Simulation summary

compound; symmetry; functional; result
K₂NaAlP₂; Ibam; r2SCAN+rVV10; "theoretical largest energy gap near the Fermi level 2.135 eV; theoretical HOMO-LUMO energy gap ΔE_HL 2.135 eV"
Ti5In4Al; P4/mmm; DFT (PBEsol); formation enthalpy -0.3 eV atom⁻¹